Calculated properties

With r²SCAN, we obtain for interstitial O₂ in an amorphous In–Ga–Zn oxide with atomic ratio In:Ga:Zn = 1:3:6 (charge 0, as a triplet O2 molecule, with O bonded to no metal, and O bonded to no metal) (remark: a learned potential made the glass) a O-O bond length of 1.208 Å, a highest harmonic wavenumber of the defect's atoms, with the host held of 1566 cm-1 and a mean Bader charge of that O of -0.05 e.
Calculations on the reaction Al(CH3CH(CH3)O)(CH3)2* → Al(CH3)2* + CH3CH(CH3)O* on Al-terminated γ-TiAl(110) with rev-vdW-DF2 (remark: this method puts whole depositions too far uphill) yield a reaction energy (each species adsorbed separately) of 0.48 eV.